Simulation summary

Calculations on RuSi2Al6 (P-62m) with PBEsol yield a K0 of 107 GPa.
With MACE-MPA-0 (machine-learned potential), we obtain for AlIn3O6 (P-6m2) a K0 of 163 GPa.
With PBEsol, we obtain for MgGePN (I2_12_12_1) a K0 of 89 GPa.
Calculations on CdZn5S2Se4 (P1) with MACE-MPA-0 (machine-learned potential) yield a K0 of 57 GPa.
Calculations on Pd3PtW2 (Pmm2) with PBEsol yield a K0 of 284 GPa.
With PET-MAD-S 1.6 (machine-learned potential), we obtain for Al3NP2 (P-4m2) a K0 of 109 GPa.
Calculations on In2KCsO2 (Cm) with HSE06 yield a K0 of 20 GPa.
With PBEsol, we obtain for WZ InP a K0 of 67 GPa. In experiments on InP (F-43m), the bulk modulus is 72.9 GPa.
Calculations on Nb2CP2 (C2/m) with HSE06+D3(BJ) yield a K0 of 222 GPa.
With PET-OMAD-S (machine-learned potential), we obtain for InGaAsBi (I212121) a K0 of 46 GPa.
Calculations on TiRhP (F-43m) with vdW-DF yield a K0 of 144 GPa.
Calculations on Al3GaIn2P6 (P3m1) with PET-OMat-S (machine-learned potential) yield a K0 of 72 GPa.
With PBEsol, we obtain for NaNbSe2 (P63/mmc) a K0 of 68 GPa.
Calculations on GaAcF6 (R-3m) with PET-MAD-S 1.6+D3(BJ) (machine-learned potential) yield a K0 of 110 GPa.
With SevenNet-l3i5 (machine-learned potential), we obtain for Zn3CdMgO5 (Imm2) a K0 of 121 GPa.
Calculations on Cu4In3LaO8 (R-3m) with PET-OMAD-S (machine-learned potential) yield a K0 of 117 GPa.
Calculations on YAu4In (Cmmm) with PBEsol yield a K0 of 121 GPa.
Calculations on La4CSeS2 (P2/m) with PBEsol yield a K0 of 87 GPa.
With PBEsol, we obtain for NbScO4 (C2/c) a K0 of 165 GPa.
With PBEsol, we obtain for SrRuCoAs2 (I-4m2) a K0 of 89 GPa.
With MACE-MPA-0 (machine-learned potential), we obtain for AgLa2C (R-3m) a K0 of 41 GPa.
With rigid-ion Morse (force field), we obtain for TiMg4SiO8 (F-43m) a K0 of 165 GPa.
With HSE12, we obtain for ZnHgCdMgTe4 (Pm) a K0 of 42 GPa.
With PET-OMAD-S (machine-learned potential), we obtain for Sr3Zn4 (Immm) a K0 of 27 GPa.
With LDA, we obtain for SnPb2Cl6 (R-3m) a K0 of 24 GPa.
Calculations on RbCdPBr3Cl3 (P1) with PBEsol yield a K0 of 4 GPa.
Calculations on CoZn (Pm-3m) with MACE-MPA-0 (machine-learned potential) yield a K0 of 158 GPa.
With GFN1-xTB (tight binding), we obtain for B5P4Sb (Imm2) a K0 of 153 GPa.
With PBEsol, we obtain for MoW2Ta (Immm) a K0 of 285 GPa.
Calculations on InSc2N3 (P-3m1) with PET-OMAD-S (machine-learned potential) yield a K0 of 197 GPa.
Calculations on La3Te2S (P-3m1) with HISS yield a K0 of 68 GPa.
With PBEsol, we obtain for CrTi4C4 (I4/m) a K0 of 211 GPa.